DFT results

According to DFT-LDA, ordered Zr0.8Hf0.2Se2 [No. 71] has a D(E) averaged from about 0.4 eV below to about 0.4 eV above EF of 0.736 states/eV per atom.
At the PBE+D3(BJ) level, W3PtS2Se6 [P3m1] (+2.25% shear strain between [1-100] and [0001]) shows a D(E) averaged from about 0.4 eV below to about 0.4 eV above EF of 0.232 states/eV per atom, an E_strain of 0.620 meV atom⁻¹ and a shearing stress (τ) of 0.451 GPa.